Simulation summary

1. La3NiSn in P63/mmc: DFT-r2SCAN (remark: doubtful: the k-mesh, or the interpolation on it, may be too coarse) density of states N(E) averaged over approximately E_F ± 0.2 eV 1.015 states/eV per atom
2. Sc4Pd2AuGa in R-3m: DFT-r2SCAN density of states N(E) averaged over approximately E_F ± 0.2 eV 0.600 states/eV per atom